Formula & Space group & Case & Method & Remark & Result \\
\hline
amorphous indium-zinc oxide (2:1 In:Zn) & - & Zn atom (bonded to 4 O; to 5 O without the defect; 1.85 Å from the defect) at an O vacancy (charge +2; the missing O was bonded to 1 In and 3 Zn; nearest metals Zn at 1.8 Å, Zn at 2.0 Å, In at 2.7 Å, Zn at 2.7 Å and In at 3.3 Å) & r²SCAN & not checked against measurements; a learned potential made the glass; without the cell's charged background, about 0.2 eV higher per unit of positive charge; with the core hole its sign may differ & initial-state Zn 1s core-level binding energy shift relative to the Zn average in the defect-free film 0.44 eV; Zn 1s binding energy shift in the initial-state approximation, relative to the same atom without the defect 0.14 eV \\
O_i near the a-La$_2$O$_3$/a-SiO$_2$ interface & - & depth of 1.8 Å in amorphous La$_2$O$_3$ from interface 1, 4 La neighbor(s) in charge state +2, 4 La neighbor(s) in charge state -2 & HSE06 & one site in one model; a metastable level; the defect moves or rebonds away from this site; not converged with the cell's size; this method missed its lab check; includes rebonding & vertical charge transition level above the VBM of amorphous La$_2$O$_3$ (charge +1 → 0) 2.91 eV; reorganisation energy released in charge state 0 after vertical charge transition from +1 2.09 eV; ΔQ = (Σ m$_i$ ΔR_i²)^½ between charge states +1 and 0 12.6 amu^½ Å \\
OsAl & #221 & Ag diffusion by exchange with a vacancy, replacing aluminum, with an aluminum-site vacancy as its partner & r²SCAN & not checked against measurements; an upper bound; activation energies built on it missed their lab check & migration barrier in all three dimensions 3.28 eV; highest transition-state energy among the impurity hops, referenced to the ground-state impurity–vacancy complex 0.89 eV \\
perovskite-type BaTiO$_3$/BaZrO$_3$ superlattice with (110) interfaces & - & repeated bilayers of 1 and 1 cation planes, free of stress, P4mm symmetry, pseudocubic axes chosen so that a ≤ b & PBEsol & the same calculation in PBEsol on the r2SCAN+rVV10 structure missed its lab check & optical relative permittivity parallel to a 5.48; bb component of the electronic dielectric tensor 5.48; optical dielectric constant along the c axis 5.08 \\